Calculated properties

Task: estimate the r2SCAN+rVV10 result for AgAuGa2Te2Se2 (C2, no. 5).
Answer: mass per unit volume 6.58 g/cm^3, E_hull (compound itself excluded from the hull) 78 meV/atom and cohesive energy of the solid 3.26 eV/atom

Task: estimate the r²SCAN result for Cu3Sn (Cmcm, no. 63).
Answer: mass per unit volume 9.15 g/cm^3, E_hull (compound itself excluded from the hull) 30 meV/atom, cohesive energy of the solid 3.71 eV/atom and DOS(EF) 0.23 per eV per atom
Experimentally, Cu3Sn (phase not stated) has a density of 8.9 g/cm³ (298 K).

Q: What does r2SCAN+rVV10 give for TlBiS2 (thallium bismuth sulfide) (R-3m, no. 166)?
A: The mass per unit volume is 7.40 g/cm^3, the E_hull (compound itself excluded from the hull) is -22 meV/atom and the cohesive energy of the solid is 3.25 eV/atom.

Task: estimate the r²SCAN result for LaPdCu (P-62m, no. 189).
Answer: mass per unit volume 8.19 g/cm^3, E_hull (compound itself excluded from the hull) 55 meV/atom, cohesive energy of the solid 4.50 eV/atom and DOS(EF) 0.49 per eV per atom

Task: estimate the r²SCAN result for Sc2ZrN3 (C2/m, no. 12).
Answer: mass per unit volume 5.33 g/cm^3, E_hull (compound itself excluded from the hull) 1 meV/atom, cohesive energy of the solid 6.82 eV/atom and DOS(EF) 0.19 per eV per atom

Q: What does r2SCANh give for In31RhTe16S32 (Cm, no. 8)?
A: The mass per unit volume is 4.34 g/cm^3 and the E_hull (compound itself excluded from the hull) is 47 meV/atom.

Task: estimate the r²SCAN result for BaSi6N8 (Imm2, no. 44).
Answer: mass per unit volume 3.86 g/cm^3, E_hull (compound itself excluded from the hull) -12 meV/atom and cohesive energy of the solid 5.87 eV/atom

Task: estimate the r²SCAN result for Th3N4 (thorium(IV) nitride) (R-3m, no. 166).
Answer: mass per unit volume 10.50 g/cm^3, E_hull (compound itself excluded from the hull) -234 meV/atom and cohesive energy of the solid 7.12 eV/atom
When it is measured, the density is 10.54 g/cm³ (Al4C3 type, 298 K, X-ray density, X-ray powder diffraction).

Q: What does r²SCAN give for Zn3BeSe4 (I-42m, no. 121)?
A: The mass per unit volume is 5.10 g/cm^3 and the cohesive energy of the solid is 3.15 eV/atom.

Q: What does r²SCAN give for KSnAs (P6_3mc, no. 186)?
A: The mass per unit volume is 4.06 g/cm^3, the E_hull (compound itself excluded from the hull) is -38 meV/atom and the cohesive energy of the solid is 2.81 eV/atom.

Task: estimate the r²SCAN result for Ti8C3N2 (C2/m).
Answer: mass per unit volume 4.74 g/cm^3, E_hull (compound itself excluded from the hull) 17 meV/atom, cohesive energy of the solid 6.55 eV/atom and DOS(EF) 0.44 per eV per atom

Task: estimate the r²SCAN result for Ba16Zr3Ti12WO48 (R3m, no. 160).
Answer: mass per unit volume 6.22 g/cm^3, E_hull (compound itself excluded from the hull) 9 meV/atom and cohesive energy of the solid 6.52 eV/atom